rhombohedral AlGaIn2P4 (No. 160) / PBE+D3(BJ) / mean atomic volume: 23 Å³/atom
tetragonal Co2PdTi (No. 99) / EAM (force field) / mean atomic volume: 14 Å³/atom
Cr3C2 (Pnma) / DFT-r2SCAN / calculated VBM–CBM gap: 0.0 eV; vs observed: band gap 0 eV (metallic, no gap)
tetragonal Ba2O9SrTi3 (No. 123) / DFT-PBE / mean atomic volume: 13 Å³/atom
As2Se3, sheet, +0.8% biaxial strain in its plane / PBE+D3 / calculated lowest direct band-gap energy E_dir: 1.872 eV
tetragonal MgN2RbSc (No. 115) / MACE-MPA-0 (machine-learned potential) / ΔH_f: -0.8 eV/atom
cubic CsSb (No. 216) / HSEsol / calculated VBM–CBM gap: 0.0 eV; vs observed: CsSb (P212121): band gap 0.8 eV
ScIn2YN4 (P3m1), -3% biaxial strain in the (11-20) plane / MACE-MPA-0+D3(BJ) (machine-learned potential) / E(ε) − E(0): 10.55 meV atom⁻¹ / mean biaxial stress (tension positive): -3.321 GPa
Cs2LiBiBr6 (P4/mmm) / SevenNet-0 (machine-learned potential) / C44: 4.99 GPa / isotropic Poisson ratio (VRH): 0.331 / polycrystalline longitudinal sound velocity: 2.560 km s⁻¹ / polycrystalline transverse sound velocity: 1.288 km s⁻¹ / Debye temperature from elastic wave velocities: 127.4 K
PbFeCO4 (Cmce) / PBE+U / lattice parameter along the a axis: 11.85 Å / length of lattice vector b: 9.763 Å / lattice parameter c: 6.515 Å
trigonal Mg6SSe3Te2 (No. 156) / DFT-r2SCAN / crystal density: 3.325 g/cc / average nearest-neighbour interatomic distance: 2.579 Å / lattice parameter along the a axis: 4.299 Å / lattice parameter c: 20.90 Å / avg. NN distance at the Mg site (4 neighbors): 2.631 Å
ZrSiO4 (F-43m) / DFT-PBEsol / conduction-band effective mass: 0.67 m0